First-principles data

At the HSE06 hybrid DFT level, a Pd-for-Zn substitution in wurtzite ZnO (P6_3mc) (charge -1, spin 1/2, about Cs symmetry, nucleus: Zn with 4 O at 1.95 to 1.98 Å, 2.96 Å from the atom with the most spin, mean of 2 alike) (remark: the isotropic part lacks core polarization) shows a smallest-magnitude principal value of the ⁶⁷Zn hyperfine tensor of -5.25 MHz, a ⁶⁷Zn principal hyperfine coupling constant (intermediate in magnitude) of -5.71 MHz and a ⁶⁷Zn principal hyperfine coupling constant (largest in magnitude) of -7.25 MHz.